First-principles data

Calculations on melt-quenched amorphous silicon aluminum oxynitride (Si0.54Al0.46O0.795N0.65) with DFT (r2SCAN) (remark: a learned potential made the glass) yield a static dielectric constant of 8.72.